## the gas-phase ligand exchange TaF5 + Al(CH3)3 → Ta(CH3)F4 + Al(CH3)2F
ωB97X-D3(BJ) results
Ta-C distance (new bond, first product): 2.12 Å
BO_Mayer(Ta–C) of the new bond in product 1: 1.10
q_Ta (Hirshfeld, product 1): 0.94 e
length of the newly formed Al–F bond in the second product: 1.67 Å
Mayer bond order (MBO) of the newly formed Al–F bond in the second product: 1.06
q(Al) (Hirshfeld, second product): 0.65 e

## zinc-blende SiC, Sr_C, q = +4, no scattering by free electrons or holes
PBEsol (partly with r²SCAN force constants) + T-matrix and Boltzmann transport results
remark: the same calculation in r2SCAN missed its lab check on dopants that give free carriers; the defect's scattering is probably a little low; from a small supercell, whose images affect the defect strongly; rough, as an atom is too loosely held to be harmonic
number density of defects degrading the 300 K lattice thermal conductivity by 10%: 3.5e+18 cm^-3
number density of defects degrading the 300 K lattice thermal conductivity by 50%: 4.3e+19 cm^-3

## tetragonal SrTiO3, V_Sr-V_O associate, charge +1, spin 1/2, on the O site with 4 Sr and 2 Ti at a mean 2.49 Å, about C1 symmetry, nucleus: O with 2 Ti at 1.93 to 2.30 Å and 3 Sr at 2.58 to 2.94 Å, with the most spin, mean of 2 alike
hybrid DFT (HSE06) results
remark: this charge is never the stable one; some of the distortion may be the host's own
principal component of A(¹⁷O) with the smallest absolute value: 27.4 MHz
¹⁷O HFC principal value Aii (second largest in magnitude): 29.3 MHz
largest-magnitude principal value of the ¹⁷O hyperfine tensor: -200 MHz
core contribution to the ¹⁷O Fermi contact term: 66.8 MHz

## gas-phase dissociative electron attachment e⁻ + RhCp(OH2) → Rh(OH2)⁻ (as loosely held pieces) + Cp
r²SCAN-D4//ωB97X-D3(BJ) results
remark: not checked against measurements
minimum energy thermochemically required for the reaction at 0 K: 2.36 eV

## a parallel bilayer of WS2 on MoS2 in AbA CaC stacking, sites lettered from the bottom, anions in capitals, strained to a common lattice, doped by two symmetric gates, carriers at 300 K, atoms held fixed
r²SCAN+rVV10 results
remark: not checked against measurements
electronic free energy vs. AbA BcB stacking (p = 3×10¹³ cm⁻²): -0.67 meV per unit cell
electronic free energy vs. AbA BcB stacking (p = 1×10¹³ cm⁻²): -0.82 meV per unit cell
electronic free energy vs. AbA BcB stacking (p = 0.3×10¹³ cm⁻²): -0.88 meV per unit cell
electronic free energy relative to AbA BcB stacking with no carriers: -0.91 meV per unit cell
electronic free energy with respect to AbA BcB stacking under electron doping of 0.3×10¹³ cm⁻²: -0.78 meV per unit cell
electronic free energy with respect to AbA BcB stacking under electron doping of 1×10¹³ cm⁻²: -0.47 meV per unit cell

## Ir(111)-(2×2) with 0.25 ML of O in fcc sites, O atom (in CHO; bonded to C, and to Ir of the surface) of reacted HCHO (split into CHO (on Ir and O) and H (on Ir)), surface coverage 0.98 nm⁻²
PBEsol ΔSCF on r²SCAN+rVV10 geometries results
remark: not checked against measurements; other products may be lower
ΔEB(O 1s) relative to C-bonded O in HCHO gas with the surface's pre-adsorption work function added: -2.29 eV

## boron–antimony neutral-atom pair in isolation, spin-polarized (unrestricted), lowest state found
scalar-relativistic Hartree-Fock results
remark: unlike r2SCAN's
number of unpaired electrons (nα − nβ) at r = 0.125 Å: 2
number of unpaired electrons (nα − nβ) at r = 1.6 Å: 2
number of unpaired electrons (nα − nβ) at r = 2 Å: 0.00

## amorphous SiO2 with 4.1 OH/nm², reaction O-[C3H9Si]* + Mo(NtBu)2(NMe2)2 → O-Mo(NtBu)2(NMe2)* + [C3H9Si]NMe2 (Mo(NtBu)2(NMe2)2 = bis(tert-butylimido)bis(dimethylamido)molybdenum) at a full inhibitor layer of (dimethylamino)trimethylsilane (bound by SiMe3(NMe2) + H* → SiC3H9* + C2H7N; 2.8 per nm²), less one molecule per cell,, supercell area of 1.45 nm²
r²SCAN+rVV10 results
remark: an unconfirmed saddle; one patch of a glass that a learned potential made; the slab has a lower form
qB(reacting O, TS) from Bader charge analysis: -1.68 e
qB(reacting Si, TS) from Bader charge analysis: 2.97 e
qB(reacting Mo, TS) from Bader charge analysis: 2.25 e
qB(reacting N, TS) from Bader charge analysis: -1.19 e

## GaAs(110) surface without adsorbates, reaction Zn(CH3)2(g) → ZnCH3* + CH3* (dissociative adsorption; ZnCH3 goes to the As atom and CH3 to the Ga atom) at two bonded surface atoms (bare Ga and bare As), surface supercell of 1.35 nm²
RPBE//r²SCAN+rVV10 results
remark: r2SCAN+rVV10 missed its lab check on barriers; a barrierless path may exist; a lower path may exist
Ea (relative to the adsorbed state): 0.06 eV
transition-state energy relative to the separated reactants: 0.44 eV
activation energy of the reverse reaction: 0.78 eV
overall activation energy, largest rise from any state to a later one: 0.44 eV

## amorphous In-Zn-O with In:Zn = 1:3, Zn atom (bonded to 5 O at 1.95 to 2.39 Å), defect-free, melt-quenched sample 1
LAK on r²SCAN geometries results
remark: such values missed their lab check; a learned potential made the glass
C_Q (e²qQ/h) of ⁶⁷Zn: -15.8 MHz

## BaPd2Sb2 [I4/mmm], r²SCAN geometry
LAK + Boltzmann transport with a constant mean free path results
remark: not checked against measurements; without dispersion, so weakly bound layers or chains may lie too far apart
transverse Lorentz-force magnetoresistance Δρ/ρ (mean over three axes, B × MFP = 100 T nm): 0.73 %
transverse Lorentz-force magnetoresistance Δρ/ρ (mean over three axes, B × MFP = 1000 T nm): 24 %
longitudinal Lorentz-force magnetoresistance Δρ/ρ0 (three-axis mean, B × mean free path = 100 T nm): 0.19 %
longitudinal Lorentz-force magnetoresistance Δρ/ρ0 (three-axis mean, B × mean free path = 1000 T nm): 7.5 %

## migration of the O atom deeper into Cu at its (111) surface, oxygen at 2.0 atoms per nm², moving from its lowest energy minimum at depths up to 2.15 Å to its lowest at depths of 2.15 to 4.3 Å
RPBE + harmonic transition-state theory on rescaled rev-vdW-DF2 geometries and vibrations results
log₁₀(k/s⁻¹) at 200 °C: 1.4
log₁₀(k/s⁻¹) at 300 °C: 3.4
log₁₀(k/s⁻¹) at 400 °C: 4.8

## clean (110) facet of Mo, reaction Mo(cht)(CO)3 → Mo(cht)(CO)2* + CO* (Mo(cht)(CO)3 = tricarbonyl(cycloheptatriene)molybdenum), supercell area of 1.12 nm²
RPBE//r²SCAN+rVV10 results
remark: r2SCAN+rVV10 missed its lab check on barriers; a higher saddle may lie on the way; the adsorbed molecule has a nearly broken bond
activation energy Ea referenced to the adsorbed state: 0.28 eV

## gas-phase reaction InH2Et → InHEt + H
r²SCAN-D4//PBE0-D3(BJ) results
remark: not checked against measurements
bond strength as the dissociation enthalpy at T = 298 K: 285.0 kJ mol⁻¹

## 2nd TS of Y-O scission in Y2O3 wet etching (etchant HCl, water solvent, cluster model Y(OH)2(H2O)-OY(OH)2(H2O)), 3 further explicit waters, etchant at 1 mol/L, its parts already together, a path on which the metal first binds the new group; at this point: Y-O breaks
ωB97M-V/SMD//B3LYP-D4 results
bond order (Wiberg) of the Y–O linkage to the departing fragment: 0.09
q_IAO(central Y): 1.35 e
IAO charge q(O) of the leaving atom: -0.87 e

## the gas-phase reaction HfI4 + Si(NH2)3 → HfI3 + SiI(NH2)3, second reactant: a molecular model of a K centre, which is a threefold Si with an unpaired electron; surface modeled: silicon nitride
CCSD(T)//ωB97X-D3(BJ) results
remark: not checked against measurements; the pair has a much lower bound form, so the molecule may stay on the site instead; strong spin-orbit coupling is left out
ΔH_rxn at 298 K: 8.7 kJ mol⁻¹